First-principles data

CaHgCl₄ in P2₁/c / r2SCAN+rVV10 / net spin moment: 0.00 μB per atom
NaLiSiO3 in Cc / DFT-r2SCAN / net spin moment: 0.00 μB per atom
WMo2Se6 in P3m1 / r2SCAN+D4 / net spin moment: 0.00 μB per atom
BaHgO₂ in P6₃/mmc / DFT-HSE06 / net spin moment: 0.00 μB per atom
CoP₂ in P2₁/c / DFT-PBEsol / net spin moment: 0.00 μB per atom
Na₆H₂TeS in Fm3̄m / DFT-r2SCAN / net spin moment: 0.00 μB per atom
LaBiO₂Te in I4mm / DFT-HSE06 / net spin moment: 0.00 μB per atom
YTh in R3̄m / DFT-r2SCAN / net spin moment: 0.00 μB per atom
K₂Ba₂Pt in R3̄m / DFT-r2SCAN / net spin moment: 0.00 μB per atom
MgPbSn in R3m / DFT-r2SCAN / net spin moment: 0.00 μB per atom
PdAlO₂ in R3̄m / DFT-r2SCAN / net spin moment: 0.00 μB per atom
ThMg₂ in P6₃/mmc / DFT-r2SCAN / net spin moment: 0.00 μB per atom
Hg2SnS4 in I-4 / DFT-r2SCAN / net spin moment: 0.00 μB per atom
ThMn₂Ga₃ in P6/mmm / DFT-r2SCAN / net spin moment: 1.10 μB per atom
CaCuGeH in P6̄m2 / DFT-PBE / net spin moment: 0.00 μB per atom
CoGa₁₀ in P4/mmm / DFT-r2SCAN / net spin moment: 0.00 μB per atom
Ta₄SiTe₄ in P4/mcc / r2SCAN+rVV10 / net spin moment: 0.00 μB per atom
AgHgSI in Pna2₁ / r2SCAN+rVV10 / net spin moment: 0.00 μB per atom
KSn₂SbTe₄ in C2/m / r2SCAN+rVV10 / net spin moment: 0.00 μB per atom
SrNiF6 in R-3 / r2SCAN+U / net spin moment: 0.00 μB per atom
HoTl₂In₅ in P4/mmm / DFT-r2SCAN (remark: 4f moments left out) / net spin moment: 0.00 μB per atom
Na₄Ba₅W₇O₂₈ in P2 / DFT-r2SCAN / net spin moment: 0.00 μB per atom
K₃Ba₃AsP₂ in P6̄2m / r2SCAN+rVV10 / net spin moment: 0.00 μB per atom
YTa₂O₆ in Pmn2₁ / DFT-r2SCAN / net spin moment: 0.00 μB per atom
Lu₂IrSiTe in R3m / DFT-r2SCAN / net spin moment: 0.00 μB per atom
Bi2Br3Cl3 in P-31m / r2SCAN+rVV10 / net spin moment: 0.00 μB per atom
OsAsP in Pmn2₁ / vdW-DF3-opt2 / net spin moment: 0.00 μB per atom
LaCoSi₂ in Cmcm / DFT-r2SCAN / net spin moment: 0.00 μB per atom
IrB in Cmcm / DFT-r2SCAN / net spin moment: 0.00 μB per atom
YRhSn₂ in Cmcm / DFT-r2SCAN / net spin moment: 0.00 μB per atom
LiCu₂ in P6̄2m / DFT-r2SCAN / net spin moment: 0.00 μB per atom
Na2LiAu in Cmme / DFT-r2SCAN / net spin moment: 0.00 μB per atom